First-principles data

Compound & Symmetry & Case & Theory & Electronic density of states near the Fermi level (within about 0.4 eV) [states/eV per atom] \\
\hline
Y2Pt2Sn & P4/mbm & - & r²SCAN & 0.457 \\
Au4AgCu2Sn5 & P3m1 & - & optPBE-vdW & 0.389 \\
Zn3MgCa2 & P63/mmc, hexagonal & neutral calcium vacancy, supercell size: 36 atoms & r²SCAN & 0.512 \\
τ4-Al3FeSi2 & Pbcn, orthorhombic & bismuth replacing silicon, 1 out of 8 & r2SCAN+rVV10 & 0.232 \\